When a (1 1 0) slab of HZO (HfZrO<sub>4</sub>) [No. 88] (7.1 Å thick film) is calculated with DFT-PBEsol, the electron affinity is 2.33 eV.
We ran PBE0@PBE on a 2D slab of Ga<sub>7</sub>AlTe<sub>4</sub>Se<sub>4</sub> (remark: doubtful) and found that its electron affinity is 3.14 eV.
We ran DFT (r2SCAN) on a (11-20) slab of Ga<sub>2</sub>AsSb [No. 156] (8.4 Å thick film) and found that its electron affinity is 3.83 eV.
When the (11-20) surface of Hg2Mg3S4Se [R3m] (8.2 Å film) is calculated with DFT-PBEsol, the electron affinity is 4.20 eV.